Simulation summary

Within GGA-PBE, WMoB4 (space group P-3m1) (+2.4% biaxial strain in the (0001) plane, other dimensions held) is found to have an average DOS within approximately ±0.4 eV of the Fermi level of 0.292 states/eV per atom.
W3Mo3Co7 (space group R3m) (+3% uniaxial strain along [0001], other dimensions held) was studied in GGA-PBE, where its average DOS within approximately ±0.4 eV of the Fermi level equals 1.187 states/eV per atom, its spin polarization around the Fermi energy equals -5.39 % and its largest atomic spin magnetic moment equals 0.955 μB.
Nb$_{2}$CN (space group R$\bar{3}$m, #166) (-2.25% biaxial strain in the (0001) plane) was studied in GGA-PBEsol, where its average DOS within approximately ±0.4 eV of the Fermi level equals 0.408 states/eV per atom and its average in-plane normal stress (+ tensile, − compressive) equals -12.45 GPa.
Within GGA-PBE, Nb$_{5}$Hf$_{3}$N$_{8}$ (space group Fmm2, #42) (+3% biaxial strain in the (001) plane) (remark: doubtful: the average over energy may be far from the value at the Fermi level itself, and can even change the other way) is found to have an average DOS within approximately ±0.4 eV of the Fermi level of 0.337 states/eV per atom.
RhBi2 (space group P21/c) (+3% biaxial strain in the (001) plane, other dimensions held) was studied in LAK, where its average DOS within approximately ±0.4 eV of the Fermi level equals 0.343 states/eV per atom.
tetragonal TiBe$_{12}$ was studied in GGA-PBE, where its average DOS within approximately ±0.4 eV of the Fermi level equals 0.220 states/eV per atom.
Within r²SCAN, NiRhCo$_{2}$P$_{2}$ (space group P$\bar{6}$2m, #189) (at 15 GPa) (remark: doubtful) is found to have an average DOS within approximately ±0.4 eV of the Fermi level of 0.708 states/eV per atom.
Within DFT-LDA, ReTa$_{2}$NbSe$_{8}$ (space group P3m1, #156) is found to have an average DOS within approximately ±0.4 eV of the Fermi level of 0.672 states/eV per atom.
FeMnPtNi (space group Pmmm) (+1% biaxial strain in the (001) plane) was studied in GGA-PBEsol, where its average DOS within approximately ±0.4 eV of the Fermi level equals 0.917 states/eV per atom, its largest atomic spin magnetic moment equals 3.135 μB, its total energy per atom referenced to zero strain equals 1.918 meV per atom and its average in-plane normal stress (+ tensile, − compressive) equals 2.465 GPa.
NiSr$_{2}$TeO$_{6}$ (space group P4/mbm, #127) was studied in GGA-PBE, where its average DOS within approximately ±0.4 eV of the Fermi level equals 0.306 states/eV per atom, its spin polarization around the Fermi energy equals -36.35 %, its largest atomic spin magnetic moment equals 0.389 μB and its energy relative to the I4/m ordering equals 63.77 meV per atom.
Ni$_{6}$ZrSi$_{6}$ (space group P6/mmm, #191) was studied in GGA-PBEsol, where its average DOS within approximately ±0.4 eV of the Fermi level equals 0.565 states/eV per atom.
TiPbLiH$_{6}$ (space group I$\bar{4}$m2, #119) was studied in rSCAN (remark: doubtful: the average over energy may be far from the value at the Fermi level itself, and can even change the other way), where its average DOS within approximately ±0.4 eV of the Fermi level equals 0.300 states/eV per atom and its spin polarization around the Fermi energy equals 61.87 %.
Within MS2, VMo$_{3}$Se$_{8}$ (space group Pmm2, #25) (+4.5% shear strain between [001] and [010]) is found to have an average DOS within approximately ±0.4 eV of the Fermi level of 0.268 states/eV per atom.
ordered Pd$_{2}$Ge$_{0.75}$Si$_{0.25}$ (space group P$\bar{6}$m2, #187) was studied in GGA-PBEsol, where its average DOS within approximately ±0.4 eV of the Fermi level equals 0.452 states/eV per atom.
ordered Ta$_{0.5}$Nb$_{0.5}$C (space group P$\bar{6}$, #174) (at 10 GPa) was studied in AM05, where its average DOS within approximately ±0.4 eV of the Fermi level equals 0.525 states/eV per atom.
Within GGA-PBEsol, Pd$_{4}$YB (space group P6/mmm, #191) is found to have an average DOS within approximately ±0.4 eV of the Fermi level of 0.328 states/eV per atom.
Within rVV10, tau-boride Co$_{21}$Zr$_{2}$B$_{6}$ is found to have an average DOS within approximately ±0.4 eV of the Fermi level of 1.084 states/eV per atom, a spin polarization around the Fermi energy of -43.37 % and a largest atomic spin magnetic moment of 1.603 μB.
Within GGA-PBE, rhombohedral bismuth (remark: doubtful) is found to have an average DOS within approximately ±0.4 eV of the Fermi level of 0.204 states/eV per atom.
Within GGA-PBE, Ta$_{3}$WO$_{8}$ (space group Cmmm, #65) (+1% biaxial strain in the (001) plane) is found to have an average DOS within approximately ±0.4 eV of the Fermi level of 0.433 states/eV per atom, a total energy per atom referenced to zero strain of 3.196 meV per atom and an average in-plane normal stress (+ tensile, − compressive) of 4.725 GPa.
Within vdW-DF-cx, Cs3Cu8Se6 (space group C2/m) (-0.5% biaxial strain in the (001) plane) (remark: doubtful) is found to have an average DOS within approximately ±0.4 eV of the Fermi level of 0.237 states/eV per atom.
ZrW$_{3}$S$_{4}$Se$_{4}$ (space group P$\bar{6}$m2, #187) (+2.4% biaxial strain in the (0001) plane, other dimensions held) was studied in optB88-vdW, where its average DOS within approximately ±0.4 eV of the Fermi level equals 0.175 states/eV per atom, its total energy per atom referenced to zero strain equals 14.43 meV per atom and its average in-plane normal stress (+ tensile, − compressive) equals 4.624 GPa.
NbZr$_{3}$Hf$_{2}$N$_{6}$ (space group P3m1, #156) was studied in r²SCAN, where its average DOS within approximately ±0.4 eV of the Fermi level equals 0.268 states/eV per atom.
α-AgF2 (space group Pbca) was studied in r2SCAN+rVV10, where its average DOS within approximately ±0.4 eV of the Fermi level equals 0.499 states/eV per atom.
Within GGA-PBE, Sn$_{3}$NbO$_{8}$ (space group R$\bar{3}$m, #166) (at 2.5 GPa) (remark: doubtful: the average over energy may be far from the value at the Fermi level itself, and can even change the other way) is found to have an average DOS within approximately ±0.4 eV of the Fermi level of 0.230 states/eV per atom.